## gas-phase dissociative electron attachment e⁻ + GeMeBr → GeBr + CH3⁻
CCSD(T)//ωB97X-D3(BJ) results
remark: not checked against measurements
0 K thermochemical limit for the reaction: 2.62 eV

## acetylacetone (enol) adsorbed on hydroxylated bixbyite In2O3(111), with 3.4 bridging OH per nm², molecularly adsorbed at 0.56 per nm²
HSE06-D3//r2SCAN+rVV10 results
remark: not checked against measurements; at best metastable, as a reacted form is lower in r2SCAN+rVV10; a bond of the surface opens
adsorption energy E_ads (negative = exothermic): -1.31 eV